optB88-vdW//rev-vdW-DF2 run on elementary step SiF* + H* → HF* + Si* on NiSi(111) with mixed Ni/Si termination (remark: not checked against measurements) finished: ΔE_rxn (species adsorbed separately) = 1.80 eV
r2SCAN+rVV10//rev-vdW-DF2 run on the reaction CHCCHCCF2* → CCCHCCF2* + H* on Al-terminated θ-CuAl2(001) (remark: not checked against measurements) finished: ΔE_rxn (species adsorbed separately) = 0.47 eV